Task: estimate the PBEsol on HSE06 geometries result for Cr_Zr in baddeleyite (zirconia) (charge -1, spin 3/2, about C1 symmetry, nucleus: Zr with 7 O at 2.05 to 2.31 Å, 3.3 Å from the atom with the most spin) (remark: hardly checked against measurements for such a metal; the isotropic part is numerically unsure by about 3 MHz; the isotropic part lacks core polarization).
Answer: isotropic ⁹¹Zr hyperfine coupling a -3.00 MHz